Computed values

Q: What does GFN1-xTB (tight binding) give for MoNbS2Se2 (P3m1)?
A: The cell volume per atom is 17.6 Å³ per atom.

Q: What does PBE+D3(BJ) give for WNb3Se7Te (P3m1) (-0.75% biaxial strain in the (0001) plane)?
A: The cell volume per atom is 21.1 Å³ per atom.

Q: What does CHGNet 0.3.0 (machine-learned potential) give for CaLaAuSi3 (Amm2) (-0.75% isotropic strain within the (001) plane)?
A: The cell volume per atom is 21.9 Å³ per atom.

Task: estimate the TPSS result for InAu7O4 (C2/m) (+1% isotropic strain within the (100) plane).
Answer: cell volume per atom 18.7 Å³ per atom